Calculated properties

hydroxylated wurtzite ZnO(0001), with 5.6 bridging OH per nm², surface Zn atom (bonded to 3 O, and to O of the adsorbate; 1.2 Å below the adsorbate-free surface's top heavy atom) beside the adsorbed product of the step O-Sn(NMe2)3* + H2O → O-Sn(NMe2)2(OH)* + HNMe2 (earlier: Sn(NMe2)4 binds at O-H and loses NMe2 as HNMe2), coverage 0.92 per nm² by HSE06 ΔSCF on r2SCAN+rVV10 geometries (remark: its lab check passed, but had no case like this; the slab has an unscreened polarization field; the slab's own field lowers the top's lines by roughly 0.2 eV against the substrate's; the product may have lower forms) => Zn 2p3/2 BE shift from the substrate signal 0.11 eV